{"formula": "Co3Si", "case": "thin (100)-oriented layer, about 8 Å thick, with Fe for the outermost Co", "xc": "HSE12s", "remark": "doubtful: the cells may differ in a second way, such as a distortion that only some of them made, so their differences needn't come from the stated change", "vacuum work function [eV]": 4.45}
{"formula": "PdAgZn2", "sg": "Fm-3m", "case": "(1 1 0) facet, 6.5 Å film", "xc": "TM", "vacuum work function [eV]": 4.64}
{"formula": "SnSe2", "case": "Bi substituting for Se in a sheet, 1 in 24", "xc": "r²SCAN+D3(BJ)", "remark": "doubtful", "vacuum work function [eV]": 5.77}
{"formula": "ZrIrP", "sg": "Pnma", "case": "(1 0 0) facet, 16.2 Å film", "xc": "HISS", "vacuum work function [eV]": 4.68}
{"formula": "TaMo5", "sg": "P-3m1", "case": "(11-20) surface, 4.5 Å film", "xc": "r²SCAN+SOC", "vacuum work function [eV]": 4.47}
{"formula": "CoCu", "sg": "R-3m", "case": "(10-11) facet, 8.5 Å film", "xc": "DFT-HSE06", "vacuum work function [eV]": 4.40}
{"formula": "ordered W0.5Mo0.5Pt2", "case": "thin (110)-oriented layer, about 8 Å thick, with Ti for the outermost Mo", "xc": "DFT-HSE06", "vacuum work function [eV]": 4.86}
{"formula": "MgAu5Cu4", "sg": "P4/mmm", "case": "(1 1 0) facet, 9.0 Å film", "xc": "DFT-r2SCAN", "vacuum work function [eV]": 4.73}
{"formula": "BaZn2", "sg": "Imma", "case": "(1 1 0) facet, 8.4 Å film", "xc": "AM05", "vacuum work function [eV]": 1.29}
{"formula": "Sr3Ir2Ga4", "sg": "C2/m", "case": "(0 1 0) facet, 4.5 Å film", "xc": "DFT-r2SCAN", "vacuum work function [eV]": 2.81}
{"formula": "Sc2Ag2C", "sg": "R-3m", "case": "(10-11) facet, 11.2 Å film", "xc": "DFT-PBEsol", "remark": "doubtful: the cells may differ in a second way, such as a distortion that only some of them made, so their differences needn't come from the stated change", "vacuum work function [eV]": 2.92}
{"formula": "Ti2As", "sg": "Pnma", "case": "(0 0 1) facet, 8.1 Å film", "xc": "r²SCAN+SOC", "vacuum work function [eV]": 4.02}